Simulation summary

BePb2SSe2 (P-3m1) by MACE-MPA-0 (machine-learned potential) => lowest zone-centre optic mode frequency (negative when imaginary) -183.1 1/cm
Heusler ScCu2In (Fm-3m), +1% biaxial strain in the (001) plane by HSE06 => lowest zone-centre optic mode frequency (negative when imaginary) 114.9 1/cm
MnSb2 (I4/mcm) by r²SCAN+rVV10 => cell volume per atom 21.4 A^3/atom
ordered In0.25Ga0.75P0.5Sb0.5 (P3m1), lattice fixed to that of InAl3P2Sb2 by HSE06 => theoretical electronic band gap 0.00 eV
LiBaAs (P-6m2) by r2SCAN => theoretical electronic band gap 0.93 eV
ordered Ca2SiSe3.5S0.5 (Pm), under biaxial strain of +1.6% in the (100) plane by r2SCAN => E(ε) − E(0) 2.477 meV/atom, direction-averaged in-plane stress σip (positive for tension) 0.944 GPa
CaZrP2 (R-3m) by r²SCAN+SOC => heat of formation -1.49 eV/atom
Cs2BaCd2O4 (C2/m) by MS1 => heat of formation -1.48 eV/atom
ordered Ta0.8Nb0.2W (P4/mmm) by PET-OMAD-S (machine-learned potential) => bulk modulus B 229 GPa
Ca6SeSTe4 (C2/m) by PBE0 => theoretical minimum direct energy gap 3.127 eV
MgIr3 (Imm2), under an applied pressure of 12 GPa by PET-OMat-S (machine-learned potential) => cell volume per atom 14.1 A^3/atom
Zr4Si2CN (P-3m1) by PET-MAD-S 1.6 (machine-learned potential) => heat of formation -1.06 eV/atom
MgGeS2 (R-3m) by r2SCAN (remark: without LO-TO splitting) => highest phonon wavenumber at q = 0 (without LO–TO splitting) 277 1/cm
MoSi2-type AlAu2 by HSE06 => cell volume per atom 16.4 A^3/atom
SrCo3Ga2 (P6/mmm), lattice fixed to that of SrIr3Ga2 by LDA => net spin moment 0.35 μB per atom
InVO4 (Cmcm) by PBEsol+U => theoretical electronic band gap 3.18 eV
GaB3P2Sb2 (Cmm2) by r2SCAN => bulk modulus B 106 GPa
HgSb2F8 (C2/m) by AK13 => theoretical electronic band gap 3.54 eV
Mg2SnHg3Se3Te3 (Cm), lattice fixed to that of Mg2ZnHg3Se3Te3 by PBEsol => lowest zone-centre optic mode frequency (negative when imaginary) 15.13 1/cm
GdScO2 (R-3m), under an applied pressure of 12 GPa by HISS => net spin moment 1.75 μB per atom
MnPt2 (Immm), lattice fixed to that of VPt2 by PET-OMat-S (machine-learned potential) (remark: without LO-TO splitting) => highest phonon wavenumber at q = 0 (without LO–TO splitting) 210 1/cm
Nb2Al3 (P4/m), on the lattice of Zr2Al3 by HSE06 => electronic DOS in a window of about ±0.2 eV centered on the Fermi energy 0.438 states/eV per atom
Sr2HgP2 (I4/mmm) by HSE06 => theoretical minimum direct energy gap 1.749 eV
V6CoSe2 (P-62m) by r2SCAN => cell volume per atom 13.5 A^3/atom